First-principles data

We ran r2SCAN + T-matrix and Boltzmann transport on a tungsten dopant on an aluminum site ($\mathrm{W_{Al}}$) in AlSb (charge +1, 2 unpaired electrons, no free-carrier scattering, 1e20 defects/cm³) (remark: this method missed its lab check on dopants that give free carriers; leaves out scattering by the defect's spin or reorientation) and found that its mean phonon-defect scattering rate from the mass change alone (0.5 THz) is 0.13 ns⁻¹, its mean phonon-defect scattering rate from the mass change alone (1 THz) is 4.6 ns⁻¹, its mean phonon-defect scattering rate from the mass change alone (1.5 THz) is 100 ns⁻¹, its mean phonon-defect scattering rate from the mass change alone (2 THz) is 44 ns⁻¹ and its mean phonon-defect scattering rate from the mass change alone (3 THz) is 26 ns⁻¹. When a tin dopant on a zinc site ($\mathrm{Sn_{Zn}}$) in rhombohedral ZnInGaO$_{4}$ (R3m) (ordered model, charge +2, no free-carrier scattering, 1e20 defects/cm³) is calculated with HSE06 (partly with r2SCAN force constants) + T-matrix and Boltzmann transport (remark: the same calculation in r2SCAN missed its lab check on dopants that give free carriers; the real, disordered material conducts heat much less well), the mean phonon-defect scattering rate from the mass change alone (1.5 THz) is 0.45 ns⁻¹.